{"formula": "Ag3Cu4Al3", "sg": "P3m1", "case": "+4.5% equibiaxial strain in (0001)", "xc": "PBEsol", "DOS near EF (about ±0.2 eV) [states/eV per atom]": 0.280, "⟨σ∥⟩ (tension positive) [GPa]": 6.092}
{"formula": "Fe4Co3Pt", "sg": "P4/mmm", "case": "on the lattice of Fe4Co3Ni", "xc": "AM05", "total magnetic moment per atom [μB per atom]": 2.04}